First-principles data

| Compound | System | Method | Remark | Thermochemical threshold at 0 K [eV] |
|---|---|---|---|---|
| gas-phase dissociative electron attachment e⁻ + Zr(NMe2)(OH) → Zr(OH) + NMe2⁻ | - | ωB97M-V//ωB97X-D3(BJ) | not checked against measurements; a ground state's spin is unsure; spin-contaminated | 3.20 |
| gas-phase electron-impact dissociative ionization e + IrCl3(NH2) → IrCl3⁺ + NH2 + 2e | - | ωB97M-V//ωB97X-D3(BJ) | not checked against measurements; a ground state's spin is unsure | 12.12 |
| the gas-phase dissociative electron attachment e⁻ + SrF2 → SrF + F⁻ | - | CCSD(T)//ωB97X-D3(BJ) | not checked against measurements | 2.53 |
| fragmentation of gaseous SiH3(OCH2CF3) into SiH3 and OCH2CF3⁻ upon electron capture | - | B2GP-PLYP-D3(BJ)//ωB97X-D3(BJ) | not checked against measurements | 2.28 |
| the gas-phase dissociative electron attachment e⁻ + HfCl(NH2)2 → HfCl(NH2)⁻ + NH2 | - | r2SCAN-D4//ωB97X-D3(BJ) | not checked against measurements | 3.87 |
| ionizing collision of an electron with a free GaCl2(NC4H8) molecule producing GaCl(NC4H8) + Cl⁺ + 2e | ligand: pyrrolidino | B2GP-PLYP-D3(BJ)//ωB97X-D3(BJ) | not checked against measurements | 17.22 |
| gas-phase negative ion formation via e⁻ + CH3Cl → CH2Cl + H⁻ | - | PBE0-D3(BJ)//ωB97X-D3(BJ) | not checked against measurements | 3.46 |
| dissociative ionization of gas-phase Si(O)H by electron impact to give SiO⁺ + H + 2e⁻ | - | CCSD(T)//ωB97X-D3(BJ) | not checked against measurements | 12.44 |
| the gas-phase dissociative ionization e⁻ + InMe2(O2CH) → InMe(O2CH)⁺ + CH3 + 2 e⁻ | - | ωB97M-V//ωB97X-D3(BJ) | not checked against measurements | 9.55 |
| gas-phase ion-pair formation e⁻ + (SiMeCl2)2 → CH3SiClSiCl2CH3⁺ (rearranged) + Cl⁻ + e⁻ | parent molecule: 1,1,2,2-tetrachloro-1,2-dimethyldisilane | ωB97M-V//ωB97X-D3(BJ) | not checked against measurements | 7.87 |
| gas-phase dissociative ionization e⁻ + Al(NEt2) → Al⁺ + NEt2 + 2 e⁻ | - | PBE0-D3(BJ)//ωB97X-D3(BJ) | not checked against measurements | 9.64 |
| gas-phase dissociative electron attachment e⁻ + CF3CH=CHF → CF3⁻ + CHF=CH | parent molecule: (E)-1,3,3,3-tetrafluoropropene | PBE0-D3(BJ)//ωB97X-D3(BJ) | not checked against measurements | 3.12 |